DFT results

ScAl (Pm-3m), In migration by the vacancy mechanism, starting from In on Sc's site and a vacancy of Sc, whose lowest pair has In moved to Al's site; DFT (r2SCAN) (remark: not checked against measurements; the whole cell distorts, so it may depend on the cell's size; an upper bound; activation energies built on it missed their lab check); migration barrier in all three dimensions 1.67 eV; E_saddle,max (solute hops) − E_min (solute–vacancy pair) 1.30 eV
diffusion of the Co self-interstitial along the coincidence interface of B20 CoSi(001) with Ti(0001), CSL-type match of 6:15 surface cells, in-plane rotation 0°, Ti strain 3.4% and -0.5%; RPBE (remark: the same calculation in r2SCAN missed its lab check; an idealized interface; not relaxed in its magnetic state; the interface was relaxed in a higher electronic state); Em along [100] 1.53 eV; Em along [010] 1.66 eV; excess migration barrier over bulk for the easiest direction 0.31 eV; migration barrier in the easiest direction minus the bulk's, plus the segregation energy -4.06 eV
diffusion of the interstitial N along the coincidence interface of C54 TiSi2(001) with N-terminated wurtzite AlN(000-1), AlN strained 2.5% and 1.9% to fit a 4:9 ratio of surface cells at 0.1° rotation, in the setting with a shortest and c longest; RPBE (remark: the same calculation in r2SCAN missed its lab check; an idealized interface); Em along [110] 1.53 eV; migration barrier in the plane, perpendicular to [110] 1.53 eV; excess migration barrier over bulk for the easiest direction 0.71 eV; migration barrier in the easiest direction minus the bulk's, plus the segregation energy -1.28 eV
HfC (Fm3̄m), Osᵢ diffusion; RPBE on r2SCAN geometries (remark: not checked against measurements); migration barrier in all three dimensions 1.00 eV; formation energy of the highest transition state for Os migration, referenced to bulk Os 10.09 eV
diffusion of the pair of substitutional Nb and a vacancy on Al sites along the Σ5 (310)[001] symmetric tilt grain boundary in CsCl-type IrAl; DFT (PBEsol) (remark: not checked against measurements); Em along [001] 2.80 eV; Em along [13̄0] 5.22 eV; excess migration barrier over bulk for the easiest direction -1.01 eV; migration barrier in the easiest direction minus the bulk's, plus the segregation energy -2.48 eV
ZrSi2 (Cmcm), Ir migration by the vacancy mechanism, on Zr's site, paired with a vacancy of Zr, axes c < a < b; DFT (r2SCAN) (remark: not checked against measurements; an upper bound; activation energies built on it missed their lab check); Em along [100] 3.81 eV; upper-bound migration barrier for diffusion in the (010) plane 4.08 eV; E_saddle,max (solute hops) − E_min (solute–vacancy pair) 2.21 eV
Al₃Ni₂ (P3̄m1), Sb diffusion by exchange with a vacancy, occupying the Al lattice site, associated with a missing Al atom; DFT (r2SCAN) (remark: not checked against measurements; an upper bound; activation energies built on it missed their lab check); activation energy for migration within the (001) plane 1.41 eV; upper bound on the barrier to 3D long-range migration, Em 1.94 eV; E_saddle,max (solute hops) − E_min (solute–vacancy pair) 1.20 eV
Ti2N (P42/mnm), Ir migration by the interstitial mechanism; RPBE on r2SCAN geometries (remark: not checked against measurements; a lower, disordered structure isn't counted); Em along [001] 0.46 eV; migration barrier in all three dimensions 1.90 eV; formation energy of the highest transition state for Ir migration, referenced to bulk Ir 4.33 eV
VN (P6̄m2), Zn diffusion by exchange with a vacancy, occupying the N lattice site, associated with a missing N atom; PBEsol on r2SCAN geometries (remark: not checked against measurements; an upper bound; a structure wasn't relaxed in its final electronic state; activation energies built on it missed their lab check); activation energy for migration within the (001) plane 2.79 eV; upper bound on the barrier to 3D long-range migration, Em 4.30 eV; E_saddle,max (solute hops) − E_min (solute–vacancy pair) 0.37 eV
ZrC (Fm3̄m), Tiᵢ diffusion; PBEsol on r2SCAN geometries (remark: not checked against measurements); migration barrier in all three dimensions 1.58 eV; formation energy of the highest transition state for Ti migration, referenced to bulk Ti 7.83 eV
NbSi2 (P6222), Ti migration by the interstitial mechanism; optB86b-vdW on r2SCAN geometries (remark: not checked against measurements); Em along [001] 0.50 eV; migration barrier in all three dimensions 0.67 eV; formation energy of the highest transition state for Ti migration, referenced to bulk Ti 4.18 eV
Cu (Fm3̄m), Sc diffusion by exchange with a vacancy, occupying the Cu lattice site, associated with a missing Cu atom; PBEsol on r2SCAN geometries (remark: not checked against measurements); migration barrier in all three dimensions 0.75 eV; E_saddle,max (solute hops) − E_min (solute–vacancy pair) 0.23 eV; impurity–vacancy binding energy (positive if attractive) 0.28 eV
W (Pm3̄n), Fe diffusion by exchange with a vacancy, occupying the W lattice site, associated with a missing W atom; optB86b-vdW on r2SCAN geometries (remark: not checked against measurements); migration barrier in all three dimensions 2.74 eV; E_saddle,max (solute hops) − E_min (solute–vacancy pair) 2.36 eV; impurity–vacancy binding energy (positive if attractive) 0.02 eV
HfN (Fm3̄m), La diffusion by exchange with a vacancy, occupying the Hf lattice site, associated with a missing Hf atom; DFT (r2SCAN) (remark: not checked against measurements; activation energies built on it missed their lab check); migration barrier in all three dimensions 4.46 eV; E_saddle,max (solute hops) − E_min (solute–vacancy pair) 3.52 eV
WC (P6̄m2), Hf diffusion by exchange with a vacancy, occupying the W lattice site, associated with a missing W atom; optB86b-vdW on r2SCAN geometries (remark: not checked against measurements; activation energies built on it missed their lab check); activation energy for migration within the (001) plane 3.91 eV; upper bound on the barrier to 3D long-range migration, Em 3.97 eV; E_saddle,max (solute hops) − E_min (solute–vacancy pair) 2.23 eV
Al₃Ru₂ (I4/mmm), Ta diffusion by exchange with a vacancy, occupying the Al lattice site, associated with a missing Al atom; optB86b-vdW on r2SCAN geometries (remark: not checked against measurements; a lower, disordered structure isn't counted; activation energies built on it missed their lab check); activation energy for migration within the (001) plane 1.40 eV; upper bound on the barrier to 3D long-range migration, Em 3.81 eV; E_saddle,max (solute hops) − E_min (solute–vacancy pair) 1.40 eV